## O vacancy in the vicinity of the a-SiO$_{2}$/a-Al$_{2}$O$_{3}$ interface, 1.7 Å into the amorphous SiO2 from interface 1, at a site bonded to 2 Si
r2SCAN results
remark: one site in one model; shallow levels aren't counted
q(E$_{F}$ = E$_{VBM}$), a-Al$_{2}$O$_{3}$: 2 e
most stable charge state when E$_{F}$ lies at the CBM of a-Al$_{2}$O$_{3}$: 0.00 e